DFT results

DFT-LDA predicts that Ba₂TlPCl₂ (P6̄m2, hexagonal) has a calculated lowest direct band-gap energy E_dir of 0.515 eV.